compound & symmetry & case & functional & remark & result \\
\hline
CoNiPt2 & P4/mmm & - & PBEsol & doubtful & magnetocrystalline anisotropy (positive for an easy axis) 0.826 meV/atom; magnetocrystalline anisotropy per volume (positive for an easy axis) 10.26 MJ/m³ \\
Ni1 Pt2 & I4/mmm, #139 & (001) facet, 11.0 Å film & rVV10 & doubtful & magnetocrystalline anisotropy (positive for an easy axis) -0.286 meV/atom; magnetocrystalline anisotropy per area of the film (positive for an easy axis) -3.542 mJ/m² \\